Simulation summary

Ca2Bi2O7 (space group Imma), electrons by r²SCAN + spin-orbit coupling (remark: The undoped crystal's own electrons and holes change the coefficient by 10 μV/K or more up to 10¹⁸ per cm³ at 900 K, and the second set's often at heavier doping and lower temperature too. Those values hang on the gap, and on giving electrons and holes the same relaxation time. r2SCAN usually makes a gap too narrow. HSE06 gives these bands a gap of 1.93 eV) => thermopower at 600 K for a doping level of 1e+18 cm⁻³ -430 uV/K, thermopower at 600 K for a doping level of 1e+19 cm⁻³ -238 uV/K, thermopower at 600 K for a doping level of 1e+20 cm⁻³ -86 uV/K
Ag2In2TeS3 (space group C2, no. 5) by r²SCAN and r²SCAN+rVV10 => high-frequency relative permittivity 7.42, ionic dielectric constant 3.09, refractive index n 2.72, birefringence 0.062, sub-bandgap reflectance 0.214, high-frequency polarizability α_∞ 34.1 Å³ per formula unit
ScTeS (space group Cmcm, no. 63) by PBEsol + spin-orbit coupling => (1/ρ)(dρ/dT) at room temperature 0.37 % per K, resistivity ρ at T = 77 K 3.7 μΩ·cm, 8 nm wire resistivity at room temperature along the best of three axes 11 μΩ·cm, current-weighted carrier mean free path ℓ (300 K) 8.8 nm, Drude momentum relaxation time at room temperature 13 fs, electronic thermal conductivity LσT at room temperature (Wiedemann–Franz) 31 W m-1 K-1
LiSr3Be3(BO3)3F4 (space group R3m, no. 160), absolute temperature 300 K by DFT-r2SCAN => median free path ℓ of the phonons that carry heat 8.3 nm, median group speed of heat-conducting phonon modes 2.7 km s⁻¹, thermal-conductivity-weighted median phonon lifetime 2.9 ps
Sc2(SeO3)2(SeO4) (space group P21/c) by DFT-r2SCAN (remark: without LO-TO splitting) => top zone-centre optical mode 961 1/cm
ordered In0.875Al0.125P (space group F-43m, no. 216) by r²SCAN+rVV10 and r²SCAN => longitudinal piezoelectric e constant maximised over direction 0.05 C/m2, maximum longitudinal piezoelectric coefficient d_33* 0.5 pC/N, largest shear component of the piezoelectric strain tensor 0.9 pC/N, magnitude of the hydrostatic piezoelectric coefficient d_h 0.0 pC/N, maximum longitudinal piezoelectric voltage coefficient g_33* 5.0 mV m/N, maximum thickness-mode electromechanical coupling coefficient k_t² 0.0 %
W3MoSe4S4 (space group P3m1) by r²SCAN + spin-orbit coupling (remark: The undoped crystal's own electrons and holes change the coefficient by 10 μV/K or more up to 10¹⁹ per cm³ at 900 K, and the second set's often at heavier doping and lower temperature too. Those values hang on the gap, and on giving electrons and holes the same relaxation time. r2SCAN usually makes a gap too narrow. HSE06 gives these bands a gap of 0.96 eV) => undoped Seebeck coefficient at 600 K in the density-of-states scattering model 41 uV/K, undoped Seebeck coefficient at 900 K in the density-of-states scattering model -19 uV/K
Zn5SeS4 (space group P3m1, no. 156) by DFT-r2SCAN => strongest infrared line wavenumber 267 1/cm, intensity of the strongest infrared line 1026 km/mol, sum of IR intensities 2495 km/mol, frequency of the highest polar LO mode 340 1/cm